First-principles data

| crystal | symmetry | method | remark | result |
|---|---|---|---|---|
| Nb₄CuSn | I422, No. 97 | SevenNet-0 (machine-learned potential) | - | heat of formation 0.01 eV per atom |
| Cs₂MoF₅ | P4/mmm, No. 123 | DFT-HSE06 | not the ground state | net spin moment 0.38 μB/atom |